Simulation summary

compound  space group  functional  nearest neighbours (Zr–O) [Å]  nearest neighbours (Zr–F) [Å]  nearest neighbours (Cs–F) [Å]
Cs3 F5 O1 Zr1  I4mm  r2SCAN  1.87  2.07  2.81